Crystal  System  Method  Remark  Result
free-standing (011) slab of monoclinic (P21/c) HfO2 with 8 cation layers  3 NH3(ads) per side per cell, cell area 37 Å²  r2SCAN+rVV10  not checked against measurements; sensitive to the arrangement of H  change from the bulk in the spacing between cation layers 1 and 2 (counted from the face with the higher vacuum level) -2.9 %; change from the bulk in the spacing between cation layers 2 and 3 (counted from the face with the higher vacuum level) 1.0 %; change from the bulk in the spacing between cation layers 3 and 4 (counted from the face with the higher vacuum level) -0.3 %; change from the bulk in the spacing between cation layers 4 and 5 (counted from the face with the higher vacuum level) 0.4 %; change from the bulk in the spacing between cation layers 5 and 6 (counted from the face with the higher vacuum level) 0.0 %; change from the bulk in the spacing between cation layers 6 and 7 (counted from the face with the higher vacuum level) 0.5 %
a free-standing (111) film of 5 cation layers cut from monoclinic (P21/c) Hf0.5Zr0.5O2  Hf and Zr in alternate planes, with 3 H2O taken up on each face per 49 Å² cell  r2SCAN+rVV10  not checked against measurements; sensitive to the arrangement of H  change from the bulk in the spacing between cation layers 1 and 2 (counted from the face with the higher vacuum level) 0.3 %; change from the bulk in the spacing between cation layers 2 and 3 (counted from the face with the higher vacuum level) 0.2 %; change from the bulk in the spacing between cation layers 3 and 4 (counted from the face with the higher vacuum level) 0.1 %; change from the bulk in the spacing between cation layers 4 and 5 (counted from the face with the higher vacuum level) 0.4 %